Calculated properties

Q: What does PBEsol give for ScPt2Zn (space group I4/mmm)?
A: The elastic Debye temperature is 306.6 K.

Q: What does PBEsol give for Rh2ZnAl intermetallic (space group P4/mmm)?
A: The elastic Debye temperature is 467.1 K.

Task: estimate the r2SCAN result for In2GaAlAs4 (indium gallium aluminum arsenide) (space group P-4m2).
Answer: elastic Debye temperature 300.7 K

Task: estimate the PBEsol result for PbCd3S4 (lead cadmium sulfide) (space group Cm).
Answer: elastic Debye temperature 170.7 K